Computed values

Task: estimate the PBEsol result for CsRbNbVN4 in No. 216 (remark: doubtful: the cell and its end members may not have kept one structure).
Answer: energy of mixing from CsRbV2N4 and CsRbNb2N4 in the F-43m structure 6.414 meV/atom